Formula	Symmetry	Case	Theory	Result
CrMg₃O₆	R3, #146	-	PBEsol	lowest ω_opt(Γ) (< 0 if imaginary) 169.0 cm⁻¹
AuSn₃Nb₈C₄	Imm2, #44	under 1.5 GPa	r2SCAN	calculated band gap Eg 0.00 eV
MoW₅Ta	Fmm2, #42	(001)-plane biaxial strain: -4.5%, cell clamped out of plane	r2SCAN	density of states N(E) averaged over approximately EF ± 0.2 eV 0.393 states/eV per atom; avg. in-plane stress (+ = tension) -38.85 GPa
Ga₅AsSb₄	I4̄, #82	(110) biaxial strain, ε = -0.75%	MACE-MPA-0 (machine-learned potential)	average volume per atom 28.3 A^3/atom